reaction of InF3 with HCl to form InClF2 and HF in the gas phase by CCSD(T)//ωB97X-D3(BJ) => heat of reaction ΔH at 298 K -61.6 kJ mol⁻¹
Si(001)-(2×1):H, reaction Ge2H6(g) + H* → GeH3* + GeH4(g) (exchange with a surface group; the molecule's Ge atom gives one of its own H atoms to the leaving group, and takes the surface's) at a surface Si atom, lateral cell area of 2.36 nm² by transition-state theory on RPBE//r2SCAN+rVV10 (remark: not checked against measurements; a lower path may exist) => log rate (base 10, s⁻¹ per free site) with the gas at 1 Torr as the initial state, at 400 °C -11.1, log rate (base 10, s⁻¹ per free site) with the gas at 1 Torr as the initial state, at 600 °C -7.9, log rate (base 10, s⁻¹ per free site) with the gas at 1 Torr as the initial state, at 800 °C -5.8, log rate (base 10, s⁻¹ per free site) with the gas at 1 Torr as the initial state, at 1000 °C -4.3
SiO2/Al0.25Ga0.75N (polar faces), Si atom (bonded to 4 O at 1.61 to 1.64 Å; 5.7 Å into the amorphous SiO2 from the interface at the N face (000-1) of Al0.25Ga0.75N) in a stack by HSE06 (remark: one small model of the interface) => q_IAO(Si) in the ground state 1.85 e
TiN(111), with a full layer of O in the places of the next N, and H on one O in three, carrying the product of O-H* + MoO2Cl2 → O-MoO2Cl* + HCl, reaction MoO2Cl* + H2 → (MoO2Cl·H2)* (with its H-H bond parted), lateral cell area 0.93 nm², under 10 Pa of gas by transition-state theory on optB88-vdW//r2SCAN+rVV10 (remark: not checked against measurements; includes a surface proton's move; other bonds change too; with estimated vibrations) => log10 of the forward rate constant from the adsorbed state (s⁻¹) at 250 °C -8.0
surface reaction CHOH_ads → COH_ads + H_ads on NiSi(010) terminated by both Ni and Si atoms (axis convention b < a < c) by optB88-vdW//rev-vdW-DF2 (remark: not checked against measurements) => energy of reaction with all species adsorbed separately 0.32 eV
hexagonal Laves phase LaOs2, structure optimized with r2SCAN by HSE06 + Boltzmann transport with a constant relaxation time (remark: the same calculation in r2SCAN missed its lab check on Hall coefficients for a constant mean free path; a component's sign depends on the scattering that is assumed) => low-field Hall coefficient R0 for H ∥ a at T = 295 K 1.19 ×10⁻¹⁰ m³/C, ordinary Hall resistivity per unit field ρH/B at 295 K for weak B along c (negative for electron-like conduction) -3.57 ×10⁻¹⁰ m³/C, ordinary ⟨RH⟩ (295 K, B → 0, orientation average) -0.399 ×10⁻¹⁰ m³/C
hydrolysis of the Ge–O bond in the GeO2 cluster model Ge(OH)3-OGeH3 by H2O in aqueous solution, 3 additional explicit water molecules, pure water, associative pathway, not the lowest one found by LC-ωPBE-D3(BJ)/SMD//B3LYP-D4 (remark: this method missed its lab check) => overall free-energy barrier ΔG‡ (25 °C, largest climb from the reactants or any earlier minimum) 68.0 kJ mol⁻¹
zincblende GaN with 16.7% Nd cation substitution, fully relaxed, single Ga40Nd8N48 SQS by r2SCAN+rVV10 (remark: the same calculation in HSE06 missed its lab check; 4f levels left out) => computed Eg (counting any defect levels) 1.95 eV
the gas-phase dissociation Se(SH)2 → Se(SH) + SH by B2GP-PLYP-D3(BJ)//ωB97X-D3(BJ) (remark: not checked against measurements) => bond strength (BDE, 0 K) 2.09 eV
surface reaction CH3NCH2(ads) → CH2NCH2(ads) + H(ads) on the Mo/N-terminated (001) plane of β-Mo2N by harmonic transition-state theory on optB88-vdW//rev-vdW-DF2 (remark: the same calculation in rev-vdW-DF2 missed its lab check on barriers; the program warned about an electronic state) => log10 of the backward rate constant in site⁻¹ s⁻¹ at 300 °C and unit coverages 6.0
otherwise hydrogen-terminated Ge(110) surface, reaction SiH2Cl* → SiH* + HCl(g) (elimination from an adsorbed fragment; the group's Cl leaves with one of its own H atoms) at two bonded surface atoms (Ge-SiH2Cl and Ge-H), lateral cell area of 1.36 nm² by rev-vdW-DF2//r2SCAN+rVV10 (remark: not checked against measurements) => ΔE_rxn (separated products) 2.43 eV, reaction energy with products still adsorbed 2.15 eV, energy required to desorb the gaseous product 0.28 eV
single Mg adatom on clean tetragonal W2N(001) (β-Mo2N structure) by transition-state theory on rev-vdW-DF2 (remark: the same calculation in r2SCAN+rVV10 missed its lab check on barriers; the surface is metastable, as it has a lower form) => hop frequency per pathway in the easiest direction at 25 °C 140000 s⁻¹, hop frequency per pathway in the easiest direction at 100 °C 4.7e+06 s⁻¹, hop frequency per pathway in the easiest direction at 250 °C 2.6e+08 s⁻¹, hop frequency per pathway in the easiest direction at 400 °C 2.4e+09 s⁻¹
amorphous Si3N4 with surface densities of 4.3 NH2 and 4.3 NH per nm², reaction N-H* + MoCp2H2 → N-MoH2(C5H5)* + CpH (MoCp2H2 = bis(cyclopentadienyl)dihydridomolybdenum), slab cell with a surface area of 1.16 nm² by HSE06-D3(BJ)//r2SCAN+rVV10 (remark: not checked against measurements; its edge-sharing tetrahedra may be unusually reactive; one patch of a glass that a learned potential made; the slab has a lower form) => E(adsorbed products) − E(separated reactants) 0.56 eV, ΔE_rxn (separated reactants → separated products) 1.70 eV, overall energy change from isolated reactants to isolated products (with annealing of the surface) 1.21 eV, energy of desorption of the volatile product 1.14 eV
2H-tungsten(IV) selenide, substitutional nitrogen on the selenium site, 2H structure, lattice parameters fixed at measured values, net charge -1 by r²SCAN => average net Bader charge of 3 tungsten atoms at a distance of 2.0 Å from the defect centre 1.31 e, Bader partial charge q on one selenium atom lying 2.9 Å from the defect center -0.54 e, average net Bader charge of 6 selenium atoms at a distance of 3.3 Å from the defect centre -0.57 e, average net Bader charge of 3 tungsten atoms at a distance of 3.9 Å from the defect centre 1.10 e, average net Bader charge of 3 selenium atoms at a distance of 4.2 Å from the defect centre -0.57 e
a-HfO2 with a surface OH coverage of 6.7 per nm², reaction O-H* + Hf(NEtMe)4 → O-Hf(NEtMe)3* + HNEtMe (Hf(NEtMe)4 = tetrakis(ethylmethylamido)hafnium) at a full inhibitor layer of aniline (bound by aniline + OH* → C6H6N* + H2O; 4.2 per nm²), less one molecule per cell,, lateral cell area 1.19 nm², under 10 Pa of gas by transition-state theory on ωB97M-V//r2SCAN+rVV10 (remark: not checked against measurements; a surface atom is drawn up, over an unknown barrier; an unconfirmed saddle; crowded by its periodic images; one patch of a glass that a learned potential made; with estimated vibrations) => log10 of the site-normalized net reaction rate in s⁻¹ at 150 °C, with competing channels neglected -8.8, log10 of the site-normalized net reaction rate in s⁻¹ at 250 °C, with competing channels neglected -8.1, log10 of the site-normalized net reaction rate in s⁻¹ at 350 °C, with competing channels neglected -7.5
amorphous InGaZnO_x (In/Ga/Zn molar ratio 3/1/2), O atom (bonded to 3 In and 1 Ga at 2.00 to 2.45 Å), pristine structure from quench run 6 by LAK on r2SCAN geometries (remark: such values missed their lab check; a learned potential made the glass) => oxygen-17 quadrupolar coupling C_Q -1.86 MHz
a-Al2O3 with a surface OH coverage of 7.2 per nm², reaction OH* + BuNH2 → C4H10N* + H2O (BuNH2 = butylamine), lateral cell area 1.11 nm², under 10 Pa of gas by transition-state theory on ωB97M-V//r2SCAN+rVV10 (remark: not checked against measurements; one patch of a glass that a learned potential made; the slab has a lower form) => Arrhenius activation energy for desorption of the gaseous product at 250 °C 0.61 eV, decadic logarithm of the rate constant for release of the gaseous product from the surface in s⁻¹ at 250 °C 10.6
P21/c Hf0.5Zr0.5O2 with 12.5% of the cations replaced by La, charge-balanced by O vacancies at 3.12% site concentration, lattice-matched to the polar phase's (001) plane under -2% biaxial strain, own minimum-energy orientation, cation disorder from a single Hf14Zr14La4O62 SQS by PBEsol (remark: not checked against measurements) => computed Eg (counting any defect levels) 3.66 eV
an isolated pair of neutral Co and Os atoms, lowest electronic state found, head-on collision, by centre-of-mass energy by scalar-relativistic PBE0 (remark: not checked against measurements) => minimum internuclear distance at a collision energy of 300 eV 0.852 Å, minimum internuclear distance at a collision energy of 1000 eV 0.646 Å, minimum internuclear distance at a collision energy of 3000 eV 0.471 Å
Σ7 (321)[-111] symmetric tilt grain boundary in fcc Al, loaded normal to the GB at 0 K, lateral dimensions fixed, 52-site bicrystal, minimum width 4.9 Å, GB spacing 14 Å, 450 eV cutoff, strain relative to the clean bicrystal length, tension positive by RPBE => tensile stress at 0% strain 0.4 GPa, tensile stress at 3% strain 3.0 GPa, tensile stress at 6% strain 4.8 GPa, tensile stress at 9% strain 6.2 GPa, tensile stress at 12% strain 7.1 GPa, tensile stress at 15% strain 7.9 GPa
amorphous Ga-Zn oxide (Ga:Zn = 1:1), O atom (neighbours Ga at 1.87 Å (which has 4 O), Ga at 1.88 Å (4 O), Zn at 2.00 Å (3 O); 3.35 Å from the defect) at an O vacancy holding one H (charge 0; as H on metal; the missing O was bonded to 2 Ga and 1 Zn; nearest metals Ga at 1.8 Å, Zn at 2.0 Å, Ga at 2.9 Å, Zn at 3.0 Å and Zn at 3.1 Å) by HSE06 on r2SCAN geometries (remark: a learned potential made the glass; this form is never the stable one in HSE06) => s-like net spin within the atom's PAW radius 0.007 electrons, p-orbital spin population in the atom's PAW sphere 0.047 electrons
conversion of adsorbed NH3 and adsorbed chlorine into adsorbed NH2 and adsorbed HCl on Mo(111) by harmonic transition-state theory on optB88-vdW//rev-vdW-DF2 (remark: the same calculation in rev-vdW-DF2 missed its lab check on barriers; freeing the products takes more than this barrier; a reactant or product has no intact minimum) => log10 of the forward rate constant in s⁻¹ at 200 °C, per site at unit coverages -5.0, log10 of the forward rate constant in s⁻¹ at 300 °C, per site at unit coverages -1.9, log10 of the forward rate constant in s⁻¹ at 400 °C, per site at unit coverages 0.2
SiH2Me2 adsorbed on bare Cu(111), non-dissociative adsorption, θ = 1.14 nm⁻² by r2SCAN+rVV10 => substrate deformation energy E_def,sub 0.06 eV, energy cost of distorting the adsorbate from its free geometry to its adsorbed geometry 1.34 eV, adsorbate-surface interaction energy E_int at the adsorbed geometry -2.18 eV, nonlocal dispersion contribution to the adsorption energy -0.41 eV
an N vacancy near the interface of Si3N4 on the polar faces of Al0.25Ga0.75N, 3.7 Å into the amorphous Si3N4 from interface 2, the N face, (000-1), of Al0.25Ga0.75N against Si3N4, at a site bonded to 3 Si, Fermi level at the VBM of Al0.25Ga0.75N, against N2 molecules by HSE06 (remark: one site in one model; includes a wider rearrangement of the stack; the defect moves or rebonds away from this site; not converged with the cell's size; not checked against measurements) => ΔHf (q = +3) -3.54 eV